{"compound": "PbCuF6", "space_group": "P-1", "method": "DFT-HSE06", "remark": "without scattering by spins", "a-axis lattice thermal conductivity at 300 K (BTE, HSE06) [W/(m K)]": 2.72, "lattice thermal conductivity along the b axis at 300 K from the Boltzmann transport equation with HSE06 [W/(m K)]": 2.14, "BTE-predicted c-direction phonon thermal conductivity κph at 300 K in HSE06 [W/(m K)]": 3.46, "average lattice thermal conductivity without isotope scattering at 300 K from the Boltzmann transport equation using HSE06 [W/(m K)]": 2.57, "κph at 300 K along the most thermally conductive direction, from the BTE at the HSE06 level [W/(m K)]": 3.49}
{"compound": "orthorhombic Mn₅Co₆Al", "space_group": "Cmmm", "method": "DFT-PBEsol", "lowest principal resistivity ρ_min at 300 K (phonon scattering only) [μΩ-cm]": 25.79}